Calculated properties

According to DFT-PBEsol, RuV3N (No. 221) (remark: without LO-TO splitting) has a highest zone-center phonon of 745 cm⁻¹.
According to PET-OMAD-S (machine-learned potential), Pd2V (No. 71) (remark: without LO-TO splitting) has a highest zone-center phonon of 234 cm⁻¹.
According to DFT (r2SCAN), SnNi2Ta (No. 225) (remark: without LO-TO splitting) has a highest zone-center phonon of 186 cm⁻¹.
According to rVV10, YK2O6I (No. 225) (remark: without LO-TO splitting) has a highest zone-center phonon of 745 cm⁻¹.
According to DFT (r2SCAN), Ru5V (No. 65) (remark: without LO-TO splitting) has a highest zone-center phonon of 242 cm⁻¹.
At the hybrid DFT (HSE06) level, MoCo2Si3 (No. 115) (remark: without LO-TO splitting) shows a highest zone-center phonon of 424 cm⁻¹.
According to DFT (r2SCAN), LiAl2 (Fm-3m) (remark: without LO-TO splitting) has a highest zone-center phonon of 486 cm⁻¹.
At the r2SCAN+D3(BJ) level, bismuthinite (Bi2S3) (Pnma) (-2.4% uniaxial strain along [001], other dimensions held) (remark: without LO-TO splitting) shows a highest zone-center phonon of 307 cm⁻¹.
At the DFT-PBEsol level, TiCdTeO6 (No. 149) (on the lattice of MgTiTeO6) (remark: without LO-TO splitting) shows a highest zone-center phonon of 712 cm⁻¹.
At the DFT-PBEsol level, Ca3BaSe4 (No. 123) (at 6 GPa) (remark: without LO-TO splitting) shows a highest zone-center phonon of 265 cm⁻¹.
According to PET-OMat-S (machine-learned potential), VW2Nb2C5 (No. 156) (remark: without LO-TO splitting) has a highest zone-center phonon of 722 cm⁻¹.
According to DFT-PBEsol, GaFe5 (No. 12) (remark: without LO-TO splitting) has a highest zone-center phonon of 333 cm⁻¹.
According to DFT-PBEsol, Ti3GeO8 (Pmmm) (remark: without LO-TO splitting) has a highest zone-center phonon of 806 cm⁻¹.
At the Stillinger-Weber (force field) level, Cd3HgS2Te2 (P3m1) (+2% uniaxial strain along [0001], other dimensions held) (remark: without LO-TO splitting) shows a highest zone-center phonon of 344 cm⁻¹.
According to hybrid DFT (HSE06), RaLi4Sb2 (No. 166) (remark: without LO-TO splitting) has a highest zone-center phonon of 361 cm⁻¹.
At the DFT-PBEsol level, AgZnVO4 (I-4) (+1.6% biaxial strain in the (100) plane) (remark: without LO-TO splitting) shows a highest zone-center phonon of 825 cm⁻¹.
According to DFT-PBEsol, In3Ge2Bi2 (No. 12) (remark: without LO-TO splitting) has a highest zone-center phonon of 201 cm⁻¹.
According to PET-MAD-S 1.6 (machine-learned potential), WTiN (No. 74) (remark: without LO-TO splitting) has a highest zone-center phonon of 609 cm⁻¹.
At the DFT (r2SCAN) level, SnCdCuAgSeS3 (No. 1) (+1.5% biaxial strain in the (010) plane) (remark: without LO-TO splitting) shows a highest zone-center phonon of 311 cm⁻¹.
At the DFT (LDA) level, Zn2Ge (No. 225) (remark: without LO-TO splitting) shows a highest zone-center phonon of 174 cm⁻¹.
At the MACE-MPA-0 (machine-learned potential) level, AgCuBeGeTe4 (No. 82) (remark: without LO-TO splitting) shows a highest zone-center phonon of 436 cm⁻¹.
At the DFT (LDA) level, Hg2Zn2SeTe3 (No. 156) (remark: without LO-TO splitting) shows a highest zone-center phonon of 196 cm⁻¹.
According to DFT-PBEsol, WV4Zr (No. 216) (at 9 GPa) (remark: without LO-TO splitting) has a highest zone-center phonon of 383 cm⁻¹.
According to DFT (r2SCAN), Mn2Zr (No. 139) (on the lattice of VMn2) (remark: without LO-TO splitting) has a highest zone-center phonon of 346 cm⁻¹.
At the DFT-PBEsol level, BiBaSbO6 (No. 149) (on the lattice of BaBiAsO6) (remark: without LO-TO splitting) shows a highest zone-center phonon of 653 cm⁻¹.
According to DFT-PBEsol, nickel disilicide (No. 225) (+2.25% shear strain between [110] and [001]) (remark: without LO-TO splitting) has a highest zone-center phonon of 339 cm⁻¹.
At the r2SCAN+D3(BJ) level, Ti2CCl2 (No. 164) (remark: without LO-TO splitting) shows a highest zone-center phonon of 616 cm⁻¹.
At the PET-OMat-S (machine-learned potential) level, SnAgTi6 (No. 187) (remark: without LO-TO splitting) shows a highest zone-center phonon of 258 cm⁻¹.
At the r2SCAN+D3(BJ) level, Te2P2Se (No. 166) (remark: without LO-TO splitting) shows a highest zone-center phonon of 331 cm⁻¹.
At the DFT-PBEsol level, Ir5W3 (No. 38) (on the lattice of V3Ir5) (remark: without LO-TO splitting) shows a highest zone-center phonon of 242 cm⁻¹.
At the DFT-PBEsol level, SnRuHf (No. 216) (remark: without LO-TO splitting) shows a highest zone-center phonon of 161 cm⁻¹.
According to DFT (r2SCAN), Al5P3Sb2 (No. 119) (remark: without LO-TO splitting) has a highest zone-center phonon of 437 cm⁻¹.